Crystal	Symmetry	Case	Theory	Remark	Result
Ru6AgNi	#187	lattice fixed to that of Co6AgNi	DFT-LDA	-	density of states within about 0.2 eV of the Fermi level 1.200 states/eV per atom
SbIn2P3	P-6m2	-	GGA-PBE	doubtful	density of states within about 0.2 eV of the Fermi level 0.380 states/eV per atom
HfWO4	#65	-3% axial strain in the [001] direction	r²SCAN	-	density of states within about 0.2 eV of the Fermi level 0.621 states/eV per atom; energy relative to the unstrained cell 6.539 meV/atom
ReMoS4	-	free-standing 2D crystal, uniaxial ΔL/L0 = +0.8% along the in-plane direction orthogonal to a shortest lattice vector	PBE+rVV10L	-	density of states within about 0.2 eV of the Fermi level 0.489 states/eV per atom
PbAl2SnO6	#155	-	GGA-PBEsol	doubtful	density of states within about 0.2 eV of the Fermi level 0.086 states/eV per atom
PdAg4Cd2Zn	R-3m	-	GGA-PBE	-	density of states within about 0.2 eV of the Fermi level 0.285 states/eV per atom
ordered Sn0.25Si0.25Ge0.5	#160	+3% biaxial strain parallel to (0001), zero out-of-plane strain	DFT-LDA	-	density of states within about 0.2 eV of the Fermi level 0.039 states/eV per atom; energy relative to the unstrained cell 20.82 meV/atom; mean in-plane stress, positive in tension 4.345 GPa
HfNbS4	-	free-standing 2D crystal	GGA-PBE	-	density of states within about 0.2 eV of the Fermi level 0.360 states/eV per atom